Computed values

formula  symmetry  system  theory  remark  substitution energy E_sub [eV]
WP2  C2/m, no. 12  vanadium substituting for tungsten, 1/12 substitution  PET-OMAD-S (machine-learned potential)  -  -0.89
NbPtS4  P-3m1  Br substituting for S (next to 3 Nb), 1 in 16  MACE-MPA-0 (machine-learned potential)  doubtful: it includes the strain energy of another functional's geometry  -0.59
NiPtZr2Ge4  Pm, no. 6  antimony substituting for germanium (next to 2 Ni and 1 Pt), 1/16 substitution  OFR2  doubtful: it includes the strain energy of another functional's geometry  0.23
Mg2Si  Pnma  Cd substituting for Mg (13-fold site), 1 in 32  AM05  doubtful: it includes the strain energy of another functional's geometry  0.59